LDA run on Ba₄AsI₅ (Immm) finished: calculated direct band gap = 1.311 eV
r2SCAN run on CsScS2 (P63/mmc), at 1.5 GPa finished: calculated direct band gap = 2.937 eV
r2SCAN+rVV10 run on C10H14O4Pt (P-1), +1% biaxial strain in the (001) plane, other dimensions held finished: calculated direct band gap = 2.726 eV
PBEsol+U run on cesium indium zinc fluoride (CsInZnF₆) (P312) finished: calculated direct band gap = 5.094 eV
LDA run on strontium calcium bromide (Sr₂CaBr₆) (C2/m), -1.5% uniaxial strain along [001] finished: calculated direct band gap = 3.859 eV
rev-vdW-DF2 run on PF₃ (Ama2), +1.5% biaxial strain in the (100) plane finished: calculated direct band gap = 5.808 eV
r2SCANh run on lithium silver fluoride (Li₂AgF₃) (P3̄m1), at 6 GPa finished: calculated direct band gap = 3.969 eV, median photon energy of the optical transitions = 12.15 eV
GW (G0W0 from PBE) run on lithium nitride (Li₃N) (P6/mmm), -1% biaxial strain in the (0001) plane finished: calculated direct band gap = 2.003 eV
r2SCAN run on silver zinc niobium oxide (AgZnNbO₄) (I4̄), -1.5% biaxial strain in the (001) plane finished: calculated direct band gap = 2.961 eV
PBE0 run on Y2ScAlO6 (R-3), +1.6% uniaxial strain along [0001], other dimensions held finished: calculated direct band gap = 7.056 eV
HSE06+D3(BJ) run on As2SSe2 (C2/m), at 1 GPa finished: calculated direct band gap = 1.217 eV, orientationally averaged effective hole mass (harmonic average) = 0.414 m0, median photon energy of the optical transitions = 3.375 eV
HSE06 run on radium strontium telluride (Ra₄SrTe₅) (R3̄m), on the lattice of Ba4SrTe5 finished: calculated direct band gap = 2.734 eV